Q: What does HSE06 give for a Pb_Al center in Al4RhIr3 (space group I4/mmm) (1-in-16 replacement)?
A: The DOS within ~0.4 eV of EF is 0.193 states/eV per atom.

Q: What does SCAN give for a 2D form of MoTi2S6 (remark: doubtful: the average over energy may be far from the value at the Fermi level itself, and can even change the other way)?
A: The DOS within ~0.4 eV of EF is 0.582 states/eV per atom.

Task: estimate the PBEsol result for a neutral Mn_Au center in GaAu2Mn (space group Fm-3m) (32-atom supercell).
Answer: DOS within ~0.4 eV of EF 0.475 states/eV per atom, spin polarization near the Fermi level -24.40 %, cell spin magnetic moment 33.93 μB and largest atomic spin magnetic moment 3.866 μB

Task: estimate the GAM result for a Cd_Au center (site 1 of 3) in Au5Ni3 (space group Cmmm) (1-in-20 replacement).
Answer: DOS within ~0.4 eV of EF 1.366 states/eV per atom, spin polarization near the Fermi level -13.10 %, cell spin magnetic moment 0.886 μB and largest atomic spin magnetic moment 0.150 μB

Task: estimate the PBEsol result for Zn3Ni2CoIr3Y6 (space group Imm2).
Answer: DOS within ~0.4 eV of EF 0.663 states/eV per atom and energy relative to the composition-weighted average of Y2IrCoZn and Y2IrNiZn in their Imm2 forms -0.017 meV atom⁻¹

Task: estimate the r²SCAN+rVV10 result for Nb6Co2BiSb (space group Pm).
Answer: DOS within ~0.4 eV of EF 0.708 states/eV per atom and energy relative to the composition-weighted average of Nb3CoBi and Nb3CoSb in their P21/m forms 2.309 meV atom⁻¹

Task: estimate the PBEsol result for CoRu5MoTa (space group I4mm).
Answer: DOS within ~0.4 eV of EF 1.011 states/eV per atom and energy relative to the composition-weighted average of Ta2Ru5Co and Mo2Ru5Co in their P4/mmm forms -3.611 meV atom⁻¹

Q: What does HSE06 give for a Fe_Pd center (5-fold site) in ZnPd3Y2Si4 (space group P-4m2) (1-in-12 replacement)?
A: The DOS within ~0.4 eV of EF is 0.274 states/eV per atom.

Task: estimate the PBEsol result for Al20Ag11Cd (space group I-4m2).
Answer: DOS within ~0.4 eV of EF 0.368 states/eV per atom

Task: estimate the optB88-vdW result for Ta substituting for Nb (site 1 of 2) in a sheet of Nb2Se3 (1 in 14).
Answer: DOS within ~0.4 eV of EF 0.416 states/eV per atom

Task: estimate the AM05 result for TiNb2 (space group I4/mmm).
Answer: DOS within ~0.4 eV of EF 1.593 states/eV per atom

Task: estimate the HSE12s result for Ba2Ag4Zn3Ga (space group P-4m2).
Answer: DOS within ~0.4 eV of EF 0.468 states/eV per atom

Task: estimate the rMS-RPBEl result for a Sc_Ti center (site 2 of 2) in ordered Hf0.5Ti0.5S0.25Se1.75 (space group P3m1) (with 25% scandium) (remark: doubtful: the average over energy may be far from the value at the Fermi level itself, and can even change the other way).
Answer: DOS within ~0.4 eV of EF 0.211 states/eV per atom

Task: estimate the LDA result for Co5Mn (space group Amm2) (remark: doubtful).
Answer: DOS within ~0.4 eV of EF 1.461 states/eV per atom, spin polarization near the Fermi level 2.40 % and largest atomic spin magnetic moment 1.246 μB

Q: What does PBEsol give for a neutral Vac_As center in ordered ZrSb0.5As0.25P0.25 (space group P-3m1) (32-atom supercell)?
A: The DOS within ~0.4 eV of EF is 0.455 states/eV per atom.

Task: estimate the HSE12s result for PtIr3Ge4 (space group Pm).
Answer: DOS within ~0.4 eV of EF 0.281 states/eV per atom

Q: What does r²SCAN give for Sr substituting for Ba in BaTaSe3 (space group P63/mmc) (1 in 6)?
A: The DOS within ~0.4 eV of EF is 0.356 states/eV per atom.

Q: What does PBEsol give for α-V2Cu3O8 (space group P-1)?
A: The DOS within ~0.4 eV of EF is 0.319 states/eV per atom, the spin polarization near the Fermi level is -37.30 % and the largest atomic spin magnetic moment is 0.505 μB.

Task: estimate the PBEsol+SOC result for Sn3C5 (space group P-43m).
Answer: DOS within ~0.4 eV of EF 0.223 states/eV per atom

Q: What does r²SCAN give for NbWPd2Si2 (space group P21/m)?
A: The DOS within ~0.4 eV of EF is 0.438 states/eV per atom.

Q: What does PBEsol give for Rh9BiP5 (space group P2) (far pair)?
A: The DOS within ~0.4 eV of EF is 0.425 states/eV per atom and the defect–defect interaction energy (negative if attractive) is 0.224 eV.

Task: estimate the rev-vdW-DF2 result for LaAu4Ag2 (space group I4/mmm).
Answer: DOS within ~0.4 eV of EF 0.474 states/eV per atom

Task: estimate the r²SCAN result for Ni substituting for Co (13-fold site) in Ti5Co3 (space group P4/mmm) (1 in 12).
Answer: DOS within ~0.4 eV of EF 0.779 states/eV per atom, spin polarization near the Fermi level 15.50 %, cell spin magnetic moment 7.446 μB and largest atomic spin magnetic moment 1.370 μB

Q: What does PBEsol give for Sn2AuPd8 (space group C2/m)?
A: The DOS within ~0.4 eV of EF is 0.497 states/eV per atom, the Voigt–Reuss–Hill shear modulus is 45.85 GPa, the VRH Young's modulus is 126.4 GPa, the Hill-averaged Poisson ratio is 0.378, the vL (polycrystal) is 4.356 km s⁻¹ and the speed of sound (shear waves, polycrystal) is 1.928 km s⁻¹.

Q: What does r²SCAN+SOC give for a S_P center (5-fold site) in ZnNi4Ca2P3 (space group C222) (1-in-9 replacement)?
A: The DOS within ~0.4 eV of EF is 0.511 states/eV per atom.

Task: estimate the PBEsol result for a neutral Co-on-Pt antisite in Fe3Co4Pt (space group I4/mmm) (32-atom cell).
Answer: DOS within ~0.4 eV of EF 0.869 states/eV per atom, spin polarization near the Fermi level -53.95 %, cell spin magnetic moment 62.72 μB and largest atomic spin magnetic moment 2.839 μB

Task: estimate the HSE06 result for a Pt_In center (site 1 of 2) in SnInSb (space group R3m) (1-in-8 replacement).
Answer: DOS within ~0.4 eV of EF 0.322 states/eV per atom

Task: estimate the BEEF-vdW result for CuIr3Y4 (space group P4/mmm).
Answer: DOS within ~0.4 eV of EF 0.542 states/eV per atom

Task: estimate the HSE06 result for a neutral Vac_Rb center (4-fold site) in NiRb4O4 (space group C2/m) (36-atom supercell).
Answer: DOS within ~0.4 eV of EF 0.143 states/eV per atom, spin polarization near the Fermi level -74.89 %, cell spin magnetic moment 9 μB and largest atomic spin magnetic moment 1.124 μB

Task: estimate the WC result for AuAg2InSn (space group Fmm2).
Answer: DOS within ~0.4 eV of EF 0.371 states/eV per atom

Task: estimate the PBEsol result for an Ag_Pd center in Ni6PdCo3 (space group P2_1/m) (1-in-4 replacement).
Answer: DOS within ~0.4 eV of EF 1.190 states/eV per atom, spin polarization near the Fermi level -65.24 %, cell spin magnetic moment 36.68 μB and largest atomic spin magnetic moment 1.790 μB

Q: What does SG4 give for CuAu (space group Pmma)?
A: The DOS within ~0.4 eV of EF is 0.294 states/eV per atom.